Q: What does PBE+D3(BJ)+SOC give for LaOCl (space group P4/nmm, tetragonal)?
A: The computed energy band gap is 3.98 eV.

Q: What does DFT-LDA give for KLaNb2O6 (space group P4/mmm, tetragonal)?
A: The computed energy band gap is 0.00 eV.

Task: estimate the DFT (PBE) result for Ti5C2N3 (space group R-3m, rhombohedral) (biaxial ε∥ = +2%, (0001) plane).
Answer: computed energy band gap 0.00 eV

Task: estimate the HSEsol result for a sheet of SiSSe (on the lattice of GeSSe).
Answer: computed energy band gap 1.60 eV

Q: What does HSEsol give for Sc2GaN3 (space group P-3m1) (on the lattice of Sc2AlN3)?
A: The computed energy band gap is 1.83 eV.

Task: estimate the HSEsol result for CuMn2S4 (space group Fd-3m) (at 1.5 GPa).
Answer: computed energy band gap 0.00 eV

Q: What does HSE03 give for Sn4PbS3Te2 (space group R3m, rhombohedral)?
A: The computed energy band gap is 0.16 eV.

Q: What does DFT (PBEsol) give for CsGeI2Br (space group Pmmm, orthorhombic) (under biaxial strain of +1.6% in the (001) plane, other dimensions fixed)?
A: The computed energy band gap is 1.38 eV.

Task: estimate the DFT (PBEsol) result for Al2BAs3 (space group P3m1).
Answer: computed energy band gap 0.17 eV

When Si0.5Ge0.5 (alloy, amorphous) is measured, the optical gap is 1.43 eV (film, hydrogenated a-Si,Ge:H, about 50 at.% Ge, magnetron sputtered, Tauc plot).
Q: What does hybrid DFT (HSE06) give for zinc-blende SiGe?
A: The computed energy band gap is 1.14 eV.

Task: estimate the HSE06@PBE result for Ga2AlPAs2 (space group Imm2) (+1.2% uniaxial strain along [001]).
Answer: computed energy band gap 1.76 eV

Task: estimate the DFT (PBE) result for Fe7Co (space group P2/m, monoclinic) (biaxial ε∥ = +0.8%, (100) plane).
Answer: computed energy band gap 0.00 eV